Computed values

## ferroelectric orthorhombic ZrO2(100) surface, 8.0 Å thin film
LDA results
remark: doubtful
electron affinity (EA): 4.25 eV
experiment: ZrO2 (phase not stated): electron affinity 2.07 eV